DFT results

Formula & Case & Theory & Remark & ΔG(separated reactants → product complex) at 25 °C [kJ/mol] \\
\hline
Si–O bond cleavage in Si(OSiH$_3$)F$_2$-OSiH$_3$ (a cluster model of SiO$_2$) by NH$_2$O⁻ in aqueous solution & 3 further explicit waters, etchant at 1 mol/L, associative path & ωB97M-V/SMD//B3LYP-D4 & this method missed its lab check & -39.5 \\
wet-etch step in which HF in water breaks the Ge-O bond of the GeO$_2$ cluster model GeCl$_3$-OGeH$_3$ & 3 further explicit waters, etchant at 1 mol/L, associative path & PBE0-D3(BJ)/SMD//B3LYP-D4 & this method missed its lab check & 18.6 \\
the aqueous cleavage of the Sn-O bond of Sn(OH)3-OSn(OH)3 (a cluster model of SnO2) by F⁻ & 4 further explicit waters, etchant at 1 mol/L, a path on which the metal first binds the new group & ωB97M-V/SMD//B3LYP-D4 & this method missed its lab check; includes the metal's uptake of water; the metal may hold too few waters; forms with a further bridge, which can be much lower, were left out & -84.7 \\
aqueous Si–O scission in a Si(OSiH$_3$)$_2$F-OSiH$_3$ cluster used to model SiO$_2$ (H2O as the attacking species, F⁻ as the assisting anion) & 3 further explicit waters, etchant at 1 mol/L, associative path & ωB97M-V/SMD//B3LYP-D4 & this method missed its lab check & 26.1 \\